Calculated properties

Compound  Space group  Theory  Remark  Incompressibility [GPa]
Y2SbO2  I4/mmm, No. 139  LDA  -  87
CaSrGe  F-43m  PET-OMat-S (machine-learned potential)  -  31
TaNb2Ru  F-43m, No. 216  PET-OMat-S (machine-learned potential)  -  211
TiZrTaS6  P3m1, No. 156  r2SCAN+D3(BJ)  -  43
InAl3N2As2  P3m1, No. 156  MACE-MPA-0 (machine-learned potential)  -  92
NaCaBN2  I-4m2  N12  -  58
Rh3Cu  P4/mmm, No. 123  PBEsol  -  252
GaAlS3  R3c, No. 161  r2SCAN  -  103
Zr3NbPd8  C2/m, No. 12  PET-MAD-S 1.6 (machine-learned potential)  -  151
SrSnSe2  R-3m, No. 166  PBEsol  -  50
SnPbSi2O8  P2/m  PET-OMAD-S (machine-learned potential)  -  216
MoRh2Cu  I4/mmm, No. 139  PBEsol  -  271
Na2ZnGeS3Te  Cm, No. 8  SevenNet-0 (machine-learned potential)  -  29
Rb2CaMgF6  Fm-3m, No. 225  PBEsol  -  62
HfTiCSb  P-6m2, No. 187  PET-OMat-S (machine-learned potential)  -  135
IrPtCu6  P4/mmm, No. 123  PET-MAD-S 1.6 (machine-learned potential)  -  170
B5N3P2  Imm2, No. 44  r2SCAN  -  250
In4B2As3Sb3  P3m1, No. 156  PET-MAD-S 1.6 (machine-learned potential)  -  53
WPt2Cu  Pmmm, No. 47  PET-OMat-S (machine-learned potential)  -  236
Sc4Pd3PtBi4  P-43m, No. 215  r2SCAN  -  99
GaPSSe3  P1, No. 1  PET-OMat-S+D3(BJ) (machine-learned potential)  -  25
Sr2SnAgN  P4/mmm, No. 123  PBEsol  -  52
LuCuGe  P63mc, No. 186  HSE06  -  97
Na3CuAgAuC6  Cm, No. 8  B3LYP  -  39
Mg2Bi2O7  C2/m, No. 12  HSE06  -  86
Sc3Ag2Zn  P4/mmm, No. 123  MACE-MPA-0 (machine-learned potential)  -  68
Ta6CuSn  Pm-3, No. 200  SevenNet-0 (machine-learned potential)  -  202
Ra4TeSeF4  Cmmm  PET-MAD-S 1.6 (machine-learned potential)  -  29
dilanthanum triselenide  R-3c, No. 167  PBEsol  -  51
Ga4Al2As5P  Cm, No. 8  PBEsol  -  72
CoAu5  Cmmm, No. 65  PBEsol  not the ground state  172
Li3SbO4  P-43n  r2SCAN  -  63